Calculated properties

Calculations on WNbMo4 [P-3m1] with SCAN+rVV10 yield a volume per atom of 15.8 A^3/atom.